According to revTPSS, rubidium uranate (Rb₂UO₄) (space group I4/mmm, No. 139) has a hole conductivity effective mass (directional harmonic mean) of 3.119 m₀.

According to r2SCAN, Ba₂O₄Ta (space group I4/mmm, No. 139) (+1.6% uniaxial strain along [001]) has a mean lateral strain ε_lat of -0.352 %.

According to SevenNet-0 (machine-learned potential), Y2Hf2Rh3 (space group R-3m) has a ΔEf of -0.74 eV per atom.

According to r2SCAN+D3(BJ), ordered Sb₂SSe₁.₅Te₀.₅ (space group Pm, No. 6) has a calculated bandgap energy of 0.42 eV.

At the RS-DDH level, Na2TlBr3 (space group Immm) shows a calculated bandgap energy of 4.75 eV.

According to MACE-MPA-0 (machine-learned potential), AuGaSnSe4 (space group I-4) has a G_Hill of 13.44 GPa, a Young's modulus (Voigt–Reuss–Hill average) of 35.01 GPa, a C11 of 40.97 GPa, a C12 of 20.91 GPa, a C13 of 25.16 GPa and a C33 of 41.43 GPa.

At the rev-vdW-DF2 level, MoReS₄ (space group P6̄m2, No. 187) (remark: doubtful: the average over energy may be far from the value at the Fermi level itself, and can even change the other way) shows a density of states N(E) averaged over approximately EF ± 0.2 eV of 0.561 states/eV per atom.

In the lab, NbSe2 (P63/mmc) shows a band gap of 0 eV (a metal, no gap). According to GFN1-xTB (tight binding), 2H-NbSe2 (space group P63/mmc) has a calculated bandgap energy of 0.00 eV.